Calculated properties

TiBr₂Cl₂ (C2); r2SCAN+D3(BJ); mean distance from Cl to its nearest neighbour: 2.279 Å; mean distance from Br to its nearest neighbour: 2.421 Å